DFT results

The Mg_Na defect in RuNa₂F₆ (P3̄1m, no. 162) (site fraction 1/6) was studied in r²SCAN, where its density of electronic states g(E) within roughly 0.4 eV on either side of the Fermi level equals 0.240 states/eV per atom, its DOS spin polarization near E<sub>F</sub> equals -99.98 %, its total spin magnetic moment of the cell equals 5 μ_B and its maximum spin magnetic moment on a single atom equals 1.118 μ_B.